Simulation summary

Task: estimate the PET-OMat-S+D3(BJ) (machine-learned potential) result for Al1 Br2 I1 [P$\bar{1}$].
Answer: average volume per atom 37.2 Å^3/atom

Q: What does GGA-PBEsol give for Ti2Al [P63/mmc]?
A: The lowest ω$_{opt}$(Γ) (< 0 if imaginary) is 124.7 1/cm.

Task: estimate the r2SCAN+D3(BJ)-ATM result for Bi1 Cs1 H1 Y1 [P3m1] (remark: doubtful).
Answer: m$_{e}$* 2.75 m_e

Task: estimate the PET-MAD-S 1.6 (machine-learned potential) result for Ba1 Bi1 Li1 [P6$_{3}$/mmc].
Answer: E$_{f}$ -1.04 eV atom⁻¹

Q: What does GGA-PBEsol give for MnCo2Pd [P4mm] (at 6 GPa) (remark: without LO-TO splitting)?
A: The top zone-centre optical mode is 282 1/cm.

Task: estimate the rev-vdW-DF2 result for Ge7Si3C4 [R3m].
Answer: DOS within ~0.4 eV of E$_{F}$ 0.140 states/eV per atom

Task: estimate the r2SCAN+rVV10 result for Hf2 N3 Nb2 [I4/mmm] (remark: doubtful: it includes the strain energy of another functional's geometry).
Answer: E$_{f}$ -1.55 eV atom⁻¹

Q: What does r2SCAN0 give for ordered In$_{0.5}$Al$_{0.5}$Sb [P3m1] (under biaxial strain of -0.75% in the (0001) plane)?
A: The computed band gap E$_{g}$ is 1.98 eV.

Task: estimate the GGA-PBEsol result for ordered Sr$_{0.5}$Ca$_{1.5}$Zn [P4/mmm] (remark: doubtful).
Answer: intraband plasma frequency ω$_{p}$ (E ∥ c) 3.131 eV

Q: What does r2SCAN+rVV10 give for As3 Sc1 Se6 [R3m] (at the lattice parameters of ScSb$_{3}$Se$_{6}$)?
A: The computed lowest direct bandgap is 0.782 eV.

Q: What does GGA-PBEsol give for ordered Al$_{0.25}$In$_{0.75}$N [Pm$\bar{3}$m]?
A: The E$_{f}$ is -0.03 eV atom⁻¹.

Task: estimate the GGA-PBEsol result for Cl6 Mn1 Rb1 Sc1 [P312].
Answer: magnetization M 0.56 μB per atom

Q: What does PET-MAD-S 1.6 (machine-learned potential) give for AcLuS3 [Cmcm]?
A: The E$_{f}$ is -2.47 eV atom⁻¹.

Task: estimate the r²SCAN result for Al2 N5 Sb3 [I$\bar{4}$m2] (at the lattice parameters of In$_{3}$Al$_{2}$N$_{5}$).
Answer: lowest ω$_{opt}$(Γ) (< 0 if imaginary) -247.6 1/cm

Task: estimate the PET-MAD-S 1.6 (machine-learned potential) result for Ag1 Cs1 F6 Si1 [P312].
Answer: average volume per atom 18.9 Å^3/atom

Q: What does r2SCAN0 give for Bi1 In1 O4 [P2/c]?
A: The computed band gap E$_{g}$ is 2.11 eV.

Task: estimate the HSE06 result for Al1 Nb1 Pd2 [P4/mmm].
Answer: elastic constant C$_{13}$ 166.4 GPa, elastic constant C$_{33}$ 248.5 GPa, elastic constant C$_{44}$ 112.6 GPa, Poisson's ratio (Voigt–Reuss–Hill average) 0.329, polycrystalline P-wave velocity 5.578 km/s and shear sound speed (polycrystalline) 2.817 km/s

Task: estimate the DD-r2SCANH result for anticotunnite Li$_{2}$S (under biaxial strain of -1.5% in the (100) plane).
Answer: computed band gap E$_{g}$ 5.93 eV

Task: estimate the MACE-MPA-0 (machine-learned potential) result for Rh1 Sn2 [I4/mcm] (+3% biaxial strain parallel to (110), zero out-of-plane strain) (remark: without LO-TO splitting).
Answer: top zone-centre optical mode 129 1/cm

Q: What does PET-MAD-S 1.6 (machine-learned potential) give for Ba1 Hf1 O8 V2 [P$\bar{3}$m1] (under biaxial strain of -1% in the (10$\bar{1}$0) plane)?
A: The E(ε) − E(0) is 1.085 meV/atom and the mean in-plane stress σ$_{∥}$ (positive = tensile) is -1.057 GPa.

Task: estimate the GGA-PBEsol result for Ag2 Cd1 Ge1 Se2 Te2 [C2].
Answer: E$_{f}$ -0.18 eV atom⁻¹

Q: What does SevenNet-0 (machine-learned potential) give for YScSn2 [Amm2]?
A: The Hill shear modulus is 15.81 GPa, the VRH Young's modulus is 43.84 GPa, the Poisson's ratio (Voigt–Reuss–Hill average) is 0.386, the polycrystalline P-wave velocity is 3.798 km/s, the shear sound speed (polycrystalline) is 1.636 km/s and the Θ$_{D}$ (elastic) is 185.5 K.

Q: What does SCAN+rVV10 give for ScSnSbTe4 [R3m] (-2% uniaxial strain along [0001])?
A: The computed band gap E$_{g}$ is 0.33 eV.

Q: What does r²SCAN give for Zn7S5SeTe [R3m] (remark: doubtful: it includes the strain energy of another functional's geometry)?
A: The E$_{f}$ is -0.56 eV atom⁻¹.